Calculated properties

When a free-standing (111) film of 5 cation layers cut from cubic P-43m HfO2 (with 4 H2O taken up on each face per 44 Å² cell) is calculated with one-shot HSE06 on r2SCAN+rVV10 orbitals and geometries (remark: the same calculation in r2SCAN+rVV10 missed its lab check; the film left that phase as it relaxed, and what it became depends on the search; the bare film was held to its symmetry), the mean H2O uptake energy per molecule, relative to the adsorbate-free film (negative if downhill) is -1.088 eV. We ran one-shot HSE06 on r2SCAN+rVV10 orbitals and geometries on a free-standing (001) film of 6 cation layers cut from polar orthorhombic (Pca21) ZrO2 (polar axis c, with 2 × (OH⁻ added on the positive face and H⁺ added on the negative face) per 27 Å² cell, faces named by its polarization as cut) (remark: not checked against measurements; the film left that phase as it relaxed, and what it became depends on the search; rough, as the bare film leaves this phase) and found that its E_ads per charge pair put on the faces of the bare film by taking up H2O (negative if favourable) is -2.062 eV.